We ran r²SCAN on Gd5Ru2O12 (C2/m) and found that its Curie–Weiss θ is 0.11 K.